Task: estimate the HSE06 hybrid DFT result for Ba2CdZnO2S2 [P3m1, no. 156].
Answer: calculated VBM–CBM gap 3.28 eV

Task: estimate the HSEsol result for SnSi8C [R3m] (-2.4% uniaxial strain along [11-20], other dimensions held).
Answer: calculated VBM–CBM gap 0.00 eV